monoclinic Mg$_2$HgTe$_3$ in Cc by r2SCAN+rVV10 -> cell volume per atom 34 Å3/atom
cubic Y$_2$CdIn in Fm$\bar{3}$m by r2SCAN -> formation energy from the elements -0.5 eV/atom
beta-zinc diphosphide, Ge substituting for P by the study of a defect (r2SCAN, against HSE06's band edges) -> defect formation energy at mid-gap under the most favorable growth conditions 0.90 eV
monoclinic Zr$_5$N$_2$ in C2/c by r2SCAN+rVV10 -> G-modulus 76 GPa, E-modulus 195 GPa
cubic Sn$_{15}$MoTe$_{16}$ in Im$\bar{3}$m by r2SCAN+rVV10 -> max. atomic moment 2.83 μB, saturation magnetic polarisation J$_s$ 0.05 T, absolute value of the spin polarization at E$_F$ 84 %, E(lowest non-FM order) − E(FM) 5 meV per magnetic atom
AgGaTe2 in I-42d, neutral Te vacancy, Te-rich by r2SCAN+rVV10 -> defect formation enthalpy ΔH$_f$ 2.4 eV
orthorhombic La$_5$RhBi$_2$ in Pnma by r2SCAN+rVV10 -> B$_0$ 50 GPa
orthorhombic GaTeBr in Pnnm by r2SCAN+rVV10 -> formation energy from the elements -0.7 eV/atom
rhombohedral Zn$_2$Fe$_3$CrO$_8$(11$\bar{2}$3) surface in R$\bar{3}$m by r2SCAN+U -> γ$_{surf}$ 1.6 J m⁻²
orthorhombic BaLaCuSe$_3$ in Pnma by r2SCAN+rVV10 -> G-modulus 25 GPa, E-modulus 64 GPa
Ca3Ag3Ga8 in Immm, neutral Ga vacancy, Ga-rich by r2SCAN -> defect formation enthalpy ΔH$_f$ 1.4 eV
cubic zirconium dodecaboride(1 1 1) surface in Fm$\bar{3}$m by r2SCAN+rVV10 -> γ$_{surf}$ 3.3 J m⁻²
hexagonal LiBaSb in P6$_3$/mmc by r2SCAN+rVV10 -> computed energy gap 1.0 eV
AgCdInS3 in P21 by an optimally tuned hybrid (PBE-based, with a spin-orbit correction) -> computed lowest direct band gap minus fundamental band gap from the optimally tuned hybrid 0.00 eV
Ca2Zr7O16 in R-3 by r2SCAN -> G-modulus 92 GPa, E-modulus 237 GPa
rhombohedral Ni$_{32}$Si$_{32}$B in R3, spin-unpolarized by r2SCAN -> density ρ 6.43 g/cm3, cohesive energy of the solid 5.00 eV/atom, electronic DOS g(E$_F$) 0.299 per eV per atom
orthorhombic tungsten diphosphide, He in an interstitial position by r2SCAN (remark: in a cell of 12 atoms) -> binding energy for single-He insertion -3.07 eV, volume occupied by a single inserted He atom 5.9 Å3
cubic ThBi in Fm$\bar{3}$m by r2SCAN+rVV10 -> magnetic moment 0.0 μB per atom
Y3Ga3Al in Cmcm by r2SCAN -> cell volume per atom 22 Å3/atom
MgIr2P2 in P3221 by r2SCAN -> cell volume per atom 17 Å3/atom
orthorhombic RuSi$_2$(1 0 1) surface in Cmce by r2SCAN -> γ$_{surf}$ 1.7 J m⁻²
cubic ScAl$_{26}$P$_{27}$ in F$\bar{4}$3m by B3LYP -> cell volume per atom 21 Å3/atom
rhombohedral Ra$_{12}$CaAu$_7$(11$\bar{2}$0) surface in R$\bar{3}$ by r2SCAN -> γ$_{surf}$ 0.3 J m⁻²
monoclinic NaCaMgAlSi$_4$O$_{12}$ in C2 by HSE06 -> computed minimum direct energy gap 7.23 eV